Calculated properties

compound	symmetry	system	method	remark	result	lab value
orthorhombic Si7C4Ge3	Imm2	+1.5% biaxial strain in the (001) plane	MACE-MPA-0 (machine-learned potential)	-	energy difference ΔE with respect to the unstrained lattice 2.738 meV atom⁻¹; mean in-plane normal stress in the tension-positive convention 2.032 GPa	-
orthorhombic Hf3Nb5C2N6	Amm2	+1% biaxial strain in the (001) plane	PBE	-	atomic volume 11 Å^3/atom	-
monoclinic As2S3	C2/m	on the lattice of As2Se3	r²SCAN+rVV10	-	conduction-band effective mass 0.40 m0	-
cubic LuYCo4	F-43m	spins alternating (001) planes	PBE	-	crystallographic density Dx 9.459 g cm⁻³; mean nearest-neighbor separation 2.633 angstrom	-
rhombohedral MgCdTe2	R3m	-	GLLB-SC	-	calculated bandgap 2.2 eV	-
beta-Si3N4	-	-	PBE	-	lowest q = 0 optical phonon frequency ν_opt (minus sign if imaginary) 173.8 cm^-1	-
tetragonal Sr2MnSnO6	I4/m	-	SevenNet-0 (machine-learned potential)	-	atomic volume 13 Å^3/atom	-
HfWO5	I4mm	-	PBEsol	-	cell length a 5.275 angstrom; unit-cell parameter c 9.653 angstrom; crystallographic density Dx 5.469 g cm⁻³; mean nearest-neighbor separation 1.863 angstrom	-
hcp Pd	P6_3/mmc	-	r2SCAN	-	crystallographic density Dx 11.79 g cm⁻³; mean nearest-neighbor separation 2.737 angstrom; cell length a 2.737 angstrom; unit-cell parameter c 4.621 angstrom; ⟨dNN⟩ (Pd site, 12-fold coordination) 2.768 angstrom	Pd (Fm-3m): density 12.02 g/cm³ (wrought metal)
monoclinic SnSSe	C2/m	-0.5% uniaxial strain along [010]	PET-OMAD-S+D3(BJ) (machine-learned potential)	-	atomic volume 22 Å^3/atom	-
rhombohedral In6WO12	R-3	+1.5% biaxial strain in the (0001) plane	PBEsol	-	directional harmonic mean hole mass ⟨1/mh*⟩⁻¹ 6.692 m0; energy difference ΔE with respect to the unstrained lattice 4.006 meV atom⁻¹; mean in-plane normal stress in the tension-positive convention 3.559 GPa	-
tetragonal NiCu8Pt3	I-4m2	-	PBE	-	calculated bandgap 0.0 eV	-
Ag2Sb8O21	C2/m	-	PBEsol	-	enthalpy of formation -1.2 eV/atom	-
scheelite-type LuVO4	I41/a	-	PBE+U	-	calculated Eg^dir 2.904 eV	LuVO4 (I41/amd): band gap 3.8 eV (single crystal)
trigonal Ta3Nb5N8	P3m1	+1% uniaxial strain along [0001]	PBE	-	N(E) within ~0.4 eV of EF 0.097 states/eV per atom	-
Re2SSe3	-	sheet	PBEsol	-	mean nearest-neighbor separation 2.439 angstrom; thickness excluding van der Waals radii 3.555 angstrom; cell length a 3.081 angstrom; b lattice parameter 5.823 angstrom; ⟨dNN⟩ (Re site, 6-fold coordination) 2.498 angstrom	-
β-Ge3N4	P63/m	-2% uniaxial strain along [0001]	PBE	-	conduction-band effective mass 0.24 m0	-
Bi2Br2ClI3	-	sheet	HSEsol	-	calculated bandgap 3.4 eV	-
WTaCSi	R3m	-	LDA	-	N(E) within ~0.2 eV of EF 0.711 states/eV per atom; mean magnitude of the group velocity on the Fermi surface 4.289 10⁵ m/s	-
GeSe	-	sheet, on the lattice of GeTe	PBE	-	E_vac − E_CBM 4.5 eV	-
zinc-blende GaAs	F-43m	-	r2SCAN	-	bulk modulus B 73 GPa	bulk modulus 74.8 GPa (single crystal, 300 K, from single-crystal elastic constants)
orthorhombic HfZr2NbSe8	Pmm2	-	PBEsol	doubtful	N(E) within ~0.4 eV of EF 0.386 states/eV per atom	-
ZrTiS6	-	sheet, +3% biaxial strain in its plane	PBEsol	-	mean nearest-neighbor separation 2.301 angstrom; thickness excluding van der Waals radii 5.642 angstrom; shortest Zr–neighbor distance in the first coordination shell 2.574 angstrom; distance from zirconium to the furthest atom in its first coordination sphere 2.727 angstrom	-
orthorhombic IrTiSi2	Pmn2_1	-	LAK	-	DOS at the Fermi level 0.509 states/eV per atom	-